DFT results

## Hg₂CdSSe₂ (Imm2)
MACE-MPA-0 (machine-learned potential) results
bulk modulus: 41 GPa

## Al₂Ga₄N₃AsP₂ (R3), (0001)-plane biaxial strain: +2.4%, cell clamped out of plane
MACE-MPA-0 (machine-learned potential) results
energy relative to the unstrained cell: 10.11 meV/atom
mean in-plane stress, positive in tension: 4.128 GPa